First-principles data

AlSb (space group P6₃/mmc, no. 194) (under biaxial strain of -2% in the (0001) plane) was studied in rMS-RPBEl (remark: doubtful), where its ΔE vs. the undeformed cell equals 3.633 meV atom⁻¹.

zinc-blende ZnS (space group F-43m) (+0.5% biaxial strain in the (111) plane) was studied in r²SCAN, where its ΔE vs. the undeformed cell equals 0.412 meV atom⁻¹ and its mean biaxial stress (tension positive) equals 0.776 GPa.